First-principles data

At the r2SCAN+rVV10 level, orthorhombic ordered Mg0.25Zn0.75Te (Pmn2_1) shows a shear modulus of 20 GPa and a Young's modulus of 53 GPa.

At the r2SCAN+U+rVV10 level, orthorhombic Fe3MnO5 (Cmcm) shows a shear modulus of 67 GPa and a Young's modulus of 179 GPa.

According to r2SCAN+rVV10, MgCd2Te3 (I-4m2) has a shear modulus of 13 GPa and a Young's modulus of 36 GPa.

According to r2SCAN+rVV10, rhombohedral HoTlTe2 (R-3m) has a shear modulus of 23 GPa and a Young's modulus of 56 GPa.

According to DFT-r2SCAN, trigonal Mg4Sb2O9 (P-3c1) has a shear modulus of 91 GPa and a Young's modulus of 230 GPa.

According to DFT-r2SCAN, rhombohedral Nb4Ti2Ba7O21 (R-3m) has a shear modulus of 60 GPa and a Young's modulus of 156 GPa.

At the r2SCAN+rVV10 level, CrB-type strontium monosilicide shows a shear modulus of 34 GPa and a Young's modulus of 83 GPa.

According to DFT-r2SCAN, monoclinic Al2Mn3Ge (C2/m) has a shear modulus of 78 GPa and a Young's modulus of 188 GPa.

According to DFT-r2SCAN, orthorhombic BeMgSe2 (Pna2_1) has a shear modulus of 29 GPa and a Young's modulus of 76 GPa.

At the DFT-r2SCAN level, tetragonal Nb3B2 (P4/mbm) shows a shear modulus of 178 GPa and a Young's modulus of 429 GPa.

At the DFT-r2SCAN level, rhombohedral PdBa3As2 (R-3m) shows a shear modulus of 16 GPa and a Young's modulus of 42 GPa.

According to DFT-r2SCAN, trigonal Ni2CaLiAs2 (P-3m1) has a shear modulus of 49 GPa and a Young's modulus of 123 GPa.

At the DFT-r2SCAN level, orthorhombic Cu3PdCa4 (Pmm2) shows a shear modulus of 22 GPa and a Young's modulus of 55 GPa.

According to DFT-r2SCAN, HfMoZn4 (F-43m) has a shear modulus of 93 GPa and a Young's modulus of 232 GPa.

At the DFT-r2SCAN level, triclinic MoSc23Se24S24 (P1) shows a shear modulus of 31 GPa and a Young's modulus of 79 GPa.

At the DFT-r2SCAN level, hexagonal Al3Zr5Mg (P6_3/mcm) shows a shear modulus of 63 GPa and a Young's modulus of 157 GPa.